Computed values

When the reaction Si(CH3)(OCH(CH2N(CH3)2)(CH3))* → SiOCH(CH2N(CH3)2)(CH3)* + CH3* on Cu(111) is calculated with rev-vdW-DF2 (remark: this method missed its lab check), the intrinsic activation energy of the surface step, from the adsorbed reactant is 1.44 eV.
When the reaction CHNH2* → NH2* + CH* on Ni-terminated δ-Ni2Si(100) (axes b < a < c) is calculated with optB88-vdW//rev-vdW-DF2 (remark: the same calculation in rev-vdW-DF2 missed its lab check), the intrinsic activation energy of the surface step, from the adsorbed reactant is 1.38 eV.